optB88-vdW//rev-vdW-DF2 predicts that Al(CH3)2Cl adsorbed on the N(CH3)2-precovered (4.3 nm⁻²), Al/Sc-terminated Al3Sc(111) surface (slab cell with a surface area of 1.16 nm²) (remark: the same calculation in rev-vdW-DF2 missed its lab check on clean surfaces; the surface itself rearranges; the layer rearranges into a higher form than its reference, and a lower one may exist; an adsorbed state may be short-lived) has a ΔE_ads (negative for stable adsorption) of -1.41 eV and a change in adsorption energy relative to the clean surface (positive = weaker binding) of 0.07 eV.

r²SCAN+rVV10 gives Hf0.25Zr0.75O2 (Pca2₁) doped with Ti at 6.25% of the cation sublattice (relaxed lattice parameters and positions (zero stress), one Zr23Hf7Ti2O64 SQS, no configurational averaging) a volume per cation site of 33.43 Å3 and a d_polar, anion average, referenced to fluorite sites of 0.280 Å.